ordered In0.6Ga0.4As0.8Sb0.2 in Cm, #8 | PET-OMat-S (machine-learned potential) | lowest ω_opt(Γ) (< 0 if imaginary): 47.01 cm-1
Ga2Mg4N in I4_1/amd, #141 | DFT-PBEsol | lowest ω_opt(Γ) (< 0 if imaginary): 82.44 cm-1
AuBaGeIn2 in I4mm, #107 | PET-OMAD-S (machine-learned potential) | lowest ω_opt(Γ) (< 0 if imaginary): 54.75 cm-1
Al6CuRu2 in C2/m, #12 | MACE-MPA-0 (machine-learned potential) | lowest ω_opt(Γ) (< 0 if imaginary): 89.77 cm-1
Co7Rh3 in Amm2, #38 | DFT-PBEsol | lowest ω_opt(Γ) (< 0 if imaginary): 138.9 cm-1
MoRh2 in Pnma, #62 | PET-OMat-S (machine-learned potential) | lowest ω_opt(Γ) (< 0 if imaginary): 108.6 cm-1
AlCaIr2Zr in I-4m2, #119 | DFT-PBEsol | lowest ω_opt(Γ) (< 0 if imaginary): 103.5 cm-1
N2OSnTi4 in P-6m2, #187 | SevenNet-l3i5 (machine-learned potential) | lowest ω_opt(Γ) (< 0 if imaginary): 74.31 cm-1
Ag4AuIn in C2/m, #12 | PET-OMat-S (machine-learned potential) | lowest ω_opt(Γ) (< 0 if imaginary): 59.52 cm-1
In4MgPt in I4/mcm, #140 | MACE-MPA-0 (machine-learned potential) | lowest ω_opt(Γ) (< 0 if imaginary): 53.64 cm-1
Ba4CaAg in P4/mmm | PET-OMAD-S (machine-learned potential) | lowest ω_opt(Γ) (< 0 if imaginary): 26.94 cm-1
RaAs2O6 in P-31m | DFT-PBEsol | lowest ω_opt(Γ) (< 0 if imaginary): 81.42 cm-1
Pb4SnS4Se in Imm2 | DFT-PBEsol | lowest ω_opt(Γ) (< 0 if imaginary): -72.68 cm-1
Al3Cu2Ni in P4/mmm, #123 | PET-OMat-S (machine-learned potential) | lowest ω_opt(Γ) (< 0 if imaginary): 117.8 cm-1
Zr3CoBi in P21/m | MACE-MPA-0 (machine-learned potential) | lowest ω_opt(Γ) (< 0 if imaginary): 52.55 cm-1
FeH6MgRb2 in P-3m1, #164 | MACE-MPA-0+D3(BJ) (machine-learned potential) | lowest ω_opt(Γ) (< 0 if imaginary): 67.88 cm-1
AuSb2Sn in I-42d, #122 | DFT-PBEsol | lowest ω_opt(Γ) (< 0 if imaginary): 32.97 cm-1
CoIr4Ru4 in I4/mmm, #139 | DFT-PBEsol | lowest ω_opt(Γ) (< 0 if imaginary): 128.4 cm-1
Ge2La3PdSn3 in P-62m, #189 | PET-MAD-S 1.6 (machine-learned potential) | lowest ω_opt(Γ) (< 0 if imaginary): 50.14 cm-1
AlTa6W5 in Immm, #71 | DFT-PBEsol | lowest ω_opt(Γ) (< 0 if imaginary): 104.3 cm-1
MnSe4Sn in C2/m, #12 | rVV10 | lowest ω_opt(Γ) (< 0 if imaginary): 66.12 cm-1
Au4Fe in I4/mmm, #139 | EAM (force field) | lowest ω_opt(Γ) (< 0 if imaginary): 52.98 cm-1
Pd4Ti in I4/m, #87 | EAM (force field) | lowest ω_opt(Γ) (< 0 if imaginary): 116.5 cm-1
HfO4V in C2/m, #12 | DFT-PBEsol | lowest ω_opt(Γ) (< 0 if imaginary): 80.95 cm-1
SrCF in C2/m | DFT-PBEsol | lowest ω_opt(Γ) (< 0 if imaginary): 77.79 cm-1
MnSn2Y6 in P-62m, #189 | DFT-PBEsol | lowest ω_opt(Γ) (< 0 if imaginary): 85.46 cm-1
Co4RuSi5 in P4/mmm, #123 | PET-OMat-S (machine-learned potential) | lowest ω_opt(Γ) (< 0 if imaginary): 70.15 cm-1
Ba2Bi2S5 in C2/m, #12 | MACE-MPA-0 (machine-learned potential) | lowest ω_opt(Γ) (< 0 if imaginary): 44.87 cm-1
ordered Cd0.4Hg0.6Te in Imm2, #44 | DFT-PBEsol | lowest ω_opt(Γ) (< 0 if imaginary): 20.93 cm-1
Ag2Au3In in P-6m2, #187 | DFT-PBEsol | lowest ω_opt(Γ) (< 0 if imaginary): 32.12 cm-1
Pd5Se2 in C2/c, #15 | MACE-MPA-0 (machine-learned potential) | lowest ω_opt(Γ) (< 0 if imaginary): 33.22 cm-1
Pd3Pt4Sb in I4/mmm, #139 | DFT-PBEsol | lowest ω_opt(Γ) (< 0 if imaginary): 75.09 cm-1